Crystal & Case & Functional & Remark & Result \\
\hline
silicon vacancy close to the interface between a SiO2 overlayer and 4H-SiC(1-100) & 1.9 Å into the 4H-SiC from interface 1, at a site bonded to 4 C & HSE06 & one site in one model; a metastable level; the defect moves or rebonds away from this site; a broken-symmetry spin state; this method missed its lab check & trap energy E_T − E_V for the 0/-1 transition, with E_V of 4H-SiC 2.64 eV; (0/-1) level below E_C of 4H-SiC 0.49 eV; trap energy E_T − E_V for the 0/-1 transition, with respect to the a-SiO2 valence band 4.79 eV; E_c − E(0/-1), amorphous SiO2 2.68 eV \\
reaction SiH3Cl* → SiH2Cl* + H* on Si-terminated IrSi(011) (axes b < a < c) precovered with 7.6 Si per nm² & 1.57 nm² cell & harmonic transition-state theory on rev-vdW-DF2 & this method missed its lab check on clean surfaces' barriers & log10 of the forward rate constant in s⁻¹ at 200 °C 9.9; log10 of the forward rate constant in s⁻¹ at 300 °C 10.1; log10 of the forward rate constant in s⁻¹ at 400 °C 10.4; base-10 logarithm of the per-site reverse rate constant in s⁻¹ at 300 °C and unit coverages 3.0; log10 of the reactive sticking coefficient at 300 °C -1.7 \\